Calculated properties

LC-ωPBE predicts that an unsaturated bond on a Si atom bonded to three C atoms, close to the interface of SiO2 on the polar faces of 4H-SiC, model 2 (0.7 Å into the 4H-SiC from interface 1, the Si face, (0001), of 4H-SiC against SiO2, total charge 0, reaction: Si• + H2 → Si-H + H) (remark: one path at one site in one model; the same calculation in HSE06 missed its lab check) has an energy of the initial state with respect to the neutral dangling bond plus free H2 of 0.55 eV, a transition-state energy relative to the isolated neutral dangling bond and gas-phase H2 of 1.11 eV, a final-state energy on the reaction path, measured from the unreacted neutral dangling bond and isolated H2 of 1.00 eV and a reaction energy from isolated reactants to isolated products of 0.67 eV.
GGA-PBEsol predicts that a random distribution of interstitial oxygen in CoAl (Pm-3m) (N_defects/N_sites = 2.8/100) (remark: the interstitials may not be on their most stable site) has an rms displacement u_rms of atoms from their lattice sites of 0.11 angstrom, a largest principal strain against the perfect crystal at equal volume (in any cell, uncertain by up to 2 points) of 0.7 %, a mean number of aluminum neighbours around an interstitial of 3.6 and a mean number of cobalt neighbours around an interstitial of 2.